Lu4FeCo3C4 in Pmmm, double counting: fixed, bands: r2scan, kelvin: 600
functional: r2SCAN+DMFT at 600 K with a fixed double counting
proportion of states on the magnetic ions at the poorer edge of the DMFT band gap, defined as 0 if the gap is absent or set by a broad band: 0.00 %